LAK run on Sn2Fe3Mo3 [R-3m] finished: net magnetic moment μ = 0.8 Bohr magnetons per atom
GGA-PBE run on Ga12MnLu4 [Im-3m] finished: net magnetic moment μ = 0.1 Bohr magnetons per atom